Computed values

Task: estimate the optB88-vdW result for Bi substituting for Y (BiY) (next to 6 Se) in ordered YSe$_{0.75}$S$_{0.25}$ (space group #221) (1 in 16) (remark: doubtful: the average over energy may be far from the value at the Fermi level itself, and can even change the other way).
Answer: DOS within ~0.4 eV of E$_F$ 0.492 states/eV per atom

Q: What does v2-sregTM give for Au$_4$Li$_3$ (space group #71)?
A: The DOS within ~0.4 eV of E$_F$ is 0.250 states/eV per atom.

Task: estimate the MS0 result for a neutral C monovacancy (VC) in Hf$_2$CSb (space group #194) (32-atom cell).
Answer: DOS within ~0.4 eV of E$_F$ 0.467 states/eV per atom

Q: What does TM give for Fe substituting for Rh (FeRh) in CaRh$_4$P$_3$ (space group #123) (1 in 16)?
A: The DOS within ~0.4 eV of E$_F$ is 0.356 states/eV per atom.

Q: What does DFT (r2SCAN) give for Rb substituting for Ba (RbBa) in Ba$_2$NiSbO$_6$ (space group #139) (1 in 6) (remark: doubtful: the average over energy may be far from the value at the Fermi level itself, and can even change the other way)?
A: The DOS within ~0.4 eV of E$_F$ is 0.254 states/eV per atom.

Task: estimate the DFT-PBEsol result for N substituting for B (NB) in Mg$_2$TiIr$_5$B$_2$ (space group #127) (1 in 8).
Answer: DOS within ~0.4 eV of E$_F$ 0.221 states/eV per atom

Task: estimate the HSEsol result for Zr2PtSi2Ge (space group Pmn21).
Answer: DOS within ~0.4 eV of E$_F$ 0.276 states/eV per atom

Task: estimate the hybrid DFT (HSE06) result for a neutral native O interstitial ($\mathrm{O_{i}}$) in SrRhCoO$_6$ (space group #149) (27-atom cell).
Answer: DOS within ~0.4 eV of E$_F$ 0.016 states/eV per atom, net spin magnetic moment per cell 10 μB and largest on-site spin moment 1.185 μB